Calculations on the Cu(111)/bcc Ta(110) CSL heterointerface containing Mn (one solute per 0.78 nm² of interface, lattice-matched at 14:10 surface cells with a 10.2° twist, mismatch strain of 3.1% and -2.7% taken up by Ta) with DFT (r2SCAN) (remark: this method missed its lab check; an idealized interface, with no sites tried inside the Ta; the conductor would break within itself first) yield a free-surface minus interface segregation energy per solute atom (Rice-Wang, negative = embrittling), with the solute on the Ta fracture surface of 0.17 eV and a ΔW_sep per unit area, solute staying with the Ta slab on separation of 0.04 J m-2. With DFT (r2SCAN), we obtain for P21/c Hf₀.₅Zr₀.₅O₂ with 9.38% of the cations replaced by Be, charge-balanced by O vacancies at 4.69% site concentration (fully relaxed, single Zr₁₅Hf₁₄Be₃O₆₁ SQS) (remark: not checked against measurements) a shortest cell edge in the pseudocubic setting of 5.142 Å, an intermediate pseudocubic lattice parameter of 5.168 Å and a max(apc, bpc, cpc) of 5.321 Å. Calculations on an O atom (bonded to 4 In at 2.13 to 2.23 Å) in amorphous InGaZnO_x (In/Ga/Zn molar ratio 5/1/6) (pristine structure from quench run 1) with r2SCAN with semicore states (remark: such values missed their lab check; a learned potential made the glass) yield a ¹⁷O quadrupolar coupling constant C_Q of 2.11 MHz. With DFT (r2SCAN), we obtain for rock salt ZnO with Ca on 25% of the cation sites (stress-free, one quasi-random Zn36Ca12O48 cell) (remark: not checked against measurements) an a of 4.406 Å. With DFT (r2SCAN), we obtain for an O atom (bonded to 4 In; 2.78 Å from the defect) at an O vacancy holding two H (charge 0; as two H on metals; the missing O was bonded to 1 In, 1 Ga and 1 Zn; nearest metals Zn at 1.5 Å, Ga at 2.0 Å, In at 2.2 Å, Ga at 2.8 Å and Zn at 3.7 Å) in amorphous InGaZnO_x (In/Ga/Zn molar ratio 2/1/1) (remark: such values missed their lab check; a learned potential made the glass) a ¹⁷O quadrupolar coupling constant C_Q of 1.30 MHz and an asymmetry parameter η of the electric field gradient tensor of 0.84. Calculations on the etch step F2(g) → F (on a further Si) + F (on the site's own Sn and its neighbour Si), with the surface's Sn-Si parted (the first reaction of F2 near the Sn-Si back bond of (*Si)2(*SiH)SnH; Sn in place of the reacting Si atom) on H-terminated Si(100)-(2×1) (one H per dimer atom) (cell area 1.18 nm²) with r2SCAN+rVV10 (remark: its k-points omit Γ, so the gap may be too wide) yield an E_HOMO (slab, before reaction, vs. vacuum) of -5.16 eV and a vacuum-referenced lowest unoccupied eigenvalue of the slab prior to the step of -3.50 eV. With detailed balance with unit sticking on optB88-vdW//rev-vdW-DF2, we obtain for Mo(CH₂CHCH₂)₄ on Mo(110) (remark: the same calculation in rev-vdW-DF2 missed its lab check on binding energies) a log10 of the desorption rate constant in s⁻¹ at 200 °C of -9.5, a log10 of the desorption rate constant in s⁻¹ at 300 °C of -4.9 and a log10 of the desorption rate constant in s⁻¹ at 400 °C of -1.7. Calculations on an O atom (bonded to 1 In, 1 Ga and 1 Zn; 2.50 Å from the defect) at an O vacancy holding two H (charge +2; as one H on metal and a hydroxyl; the missing O was bonded to 1 In, 1 Ga and 1 Zn; nearest metals Zn at 1.9 Å, Ga at 2.0 Å, In at 2.5 Å, Ga at 2.7 Å and Ga at 3.1 Å) in amorphous InGaZnO4 with DFT (r2SCAN) (remark: not checked against measurements; a learned potential made the glass; without the cell's charged background, about 0.2 eV higher per unit of positive charge; with the core hole its sign may differ) yield an initial-state ΔBE(O 1s) vs. the O mean in the defect-free film of -0.14 eV and an initial-state O 1s core-level shift (CLS) from the same atom's binding energy in the pristine structure of -0.01 eV.